Calculated properties

InGaZnO4 [P2/m], Cr on Ga's site, with its cations ordered, in its lowest form at each charge | DD-r2SCAN (remark: the supercell may bias an open shell's anisotropy; not checked against measurements) | lowest principal value of the force dipole tensor at defect charge q = +1, Fermi level at the top of the valence band (positive when it dilates the crystal) -2.0 eV | intermediate principal component of the defect elastic dipole in charge state +1, Fermi energy at the valence-band maximum, positive for a defect that expands the host -0.2 eV | largest principal elastic dipole component, q = +1, Fermi level referenced to and set at the VBM (positive sign for lattice dilation) 3.5 eV
Te–Au pair (neutral atoms, isolated), lowest electronic state found, relative to the separate atoms | scalar-relativistic PBE0 (remark: not checked against measurements) | interatomic potential at 0.4 Å 8795.5 eV | interatomic potential at 0.45 Å 6140.8 eV | interatomic potential at 0.5 Å 4442.8 eV | interatomic potential at 0.6 Å 2492.1 eV | interatomic potential at 0.7 Å 1442.1 eV | interatomic potential at 0.8 Å 861.2 eV
single Mo atom on freestanding monolayer 1H-MoSe$_{2}$ with an O_Se substitutional defect in the upper face | r2SCAN+rVV10 (remark: not checked against measurements; assumes that the spin changes freely) | ΔE‡ for passage through the sheet from the most stable site 2.03 eV
monoclinic HfO$_{2}$ [P2$_{1}$/c, #14], cobalt interstitial, charge 0, spin 1/2, about C1 symmetry, nucleus: Hf with 7 O at 2.10 to 2.26 Å and 1 Co at 2.75 Å, 2.75 Å from the atom with the most spin | r2SCAN on HSE06 geometries | site spin magnetisation (Voronoi-cell integration) -0.085 electrons
clean Ir(111) surface, Cl atom (in Cl3Si; bonded to Si; one of 2 alike) of reacted Si2Cl6 (split into Cl2Si (on Ir), Cl3Si (on Ir) and Cl (on Ir)), coverage 0.98 per nm² | RPBE ΔSCF on r2SCAN+rVV10 geometries (remark: not checked against measurements; other products may be lower) | Cl 2p3/2 binding energy plus the adsorbate-free surface's work function minus the 2p3/2 binding energy of Cl bonded to Si in gaseous Si$_{2}$Cl$_{6}$ -2.09 eV
amorphous SiO2 with 4.1 Si-CH3 per nm², etch step (*O)2Si(CH3)2 + HF(g) + HF(g) → (*O)SiF(CH3)2 + *OH + HF(g) (HF breaking the Si-O back bond, with a second HF as the proton's relay), at the Si that starts bonded to O at 1.64, O at 1.65, C at 1.84 and C at 1.85 Å, whose 1.65 Å bond breaks, 1.45 nm² cell | HSE06-D3(BJ)//r2SCAN+rVV10 with a ωB97M-V cluster correction (remark: not checked against measurements; one patch of a glass that a learned potential made; one site of one small amorphous model) | E(slab with both reactants co-adsorbed) − E(slab) − ΣE(isolated molecules) -0.83 eV
clean Cu(111) surface, reaction SiMe2(tBu)(NMe2) → SiMe2(tBu)* + NMe2* (SiMe2(tBu)(NMe2) = (tert-butyl)(dimethylamino)dimethylsilane), 0.88 nm² cell | RPBE//r2SCAN+rVV10 (remark: not checked against measurements) | final-state energy with products adsorbed, relative to reactants at infinite separation 2.12 eV
aqueous [BOF2(OH)]²⁻, tetrahedral, singlet | B3LYP-D4/C-PCM with no outer waters | distance from the most positive H to its bonded O atom 0.967 Å | zero-point vibrational energy 63.4 kJ/mol | CN of B 4
bare Pt(111), reaction Ru(tmm)(CO)3 → Ru(tmm)(CO)2* + CO* (Ru(tmm)(CO)3 = tricarbonyl(trimethylenemethane)ruthenium) at a full inhibitor layer of bis(dimethylamino)dimethylsilane (bound by SiMe2(NMe2)2 → SiC6H17N2* + ½ H2; 1.2 per nm²), 1.67 nm² cell, gas at 10 Pa | transition-state theory on r2SCAN+rVV10 (remark: not checked against measurements; with estimated vibrations) | Arrhenius activation energy for reaction from the adsorbed state (250 °C) 0.05 eV | log10 of the frequency factor for reaction of the adsorbed molecule in s⁻¹ at 250 °C 13.1 | log10 of the forward rate constant from the adsorbed state (s⁻¹) at 250 °C 12.6 | common logarithm of the rate coefficient for the reverse process (per second) at 250 °C 3.1 | log10 of the probability of reaction per gas-surface collision at 250 °C 0.0
amorphous In-Ga-Zn oxide (In:Ga:Zn = 1:4:1), H atom (neighbours Ga at 1.58 Å (which has 4 O); nearest O at 2.69 and 2.77 Å) at an O vacancy holding one H (charge +1; as H on metal; the missing O was bonded to 1 In and 2 Ga; nearest metals Ga at 1.9 Å, In at 2.5 Å, Ga at 2.9 Å, Ga at 2.9 Å and Ga at 3.3 Å) | r2SCAN (remark: such values missed their lab check, which had only other elements; a learned potential made the glass) | ²H NMR quadrupolar coupling parameter C_Q 0.073 MHz | η (EFG) 0.07
tetragonal Lu$_{2}$Pd$_{2}$Pb [P4/mbm, #127], r2SCAN structure | r2SCAN | ⟨v$_{F}$⟩ 6.76 ×10⁵ m/s
C14 Laves phase YRe$_{2}$, r2SCAN structure | PBEsol + Boltzmann transport with a constant relaxation time (remark: the same calculation in r2SCAN missed its lab check on Hall coefficients for a constant mean free path; the mean Hall coefficient's sign depends on the scattering that is assumed) | ordinary Hall coefficient R$_{0}$ at 295 K in a weak field parallel to a (negative for electron-like carriers) 0.291 ×10⁻¹⁰ m³/C | R$_{H}$ (ordinary, B → 0, B ∥ c, T = 295 K, negative if electron-like) 6.71 ×10⁻¹⁰ m³/C | directionally averaged low-field Hall coefficient R$_{0}$ at T = 295 K 2.43 ×10⁻¹⁰ m³/C
single Mo adatom on Pd(1 ML, pseudomorphic)/W(110) | transition-state theory on r2SCAN+rVV10 (remark: not checked against measurements; functionals disagree on its spin; the added element's arrangement is assumed) | jump rate per path along the easiest diffusion direction at 25 °C 1.1e+08 s⁻¹ | jump rate per path along the easiest diffusion direction at 100 °C 7.8e+08 s⁻¹ | jump rate per path along the easiest diffusion direction at 250 °C 7.3e+09 s⁻¹ | jump rate per path along the easiest diffusion direction at 400 °C 2.5e+10 s⁻¹
cubic diamond (C), substitutional fluorine dopant, neutral, 1 unpaired electron | PBEsol (partly with r2SCAN force constants) + T-matrix (remark: not checked against measurements; leaves out scattering by the defect's spin or reorientation; from a small supercell, whose images affect the defect strongly) | phonon-scattering resonance frequency f$_{res}$ 8.2 THz
β-Si$_{3}$N$_{4}$(0001) slab carrying 6.0 OH and 6.0 NH surface groups per nm², reaction Ru(PhEt)(Et-chd) → Ru(PhEt)* + Et-chd (Ru(PhEt)(Et-chd) = (1-ethyl-1,4-cyclohexadiene)(ethylbenzene)ruthenium), 1.50 nm² cell | r2SCAN+rVV10 (remark: this method missed its lab check on barriers; a lower path may exist; from a constrained structure, not a true saddle; the slab has a lower form) | energy barrier with respect to the adsorbed state 2.91 eV | energy of the transition state with respect to the separated reactants 2.01 eV
electron-impact ion-pair formation from gas-phase OsCl$_{4}$ giving OsCl$_{3}$⁺ and Cl⁻ | r2SCAN-D4//ωB97X-D3(BJ) (remark: not checked against measurements; a ground state's spin is unsure) | thermochemical onset at 0 K 8.02 eV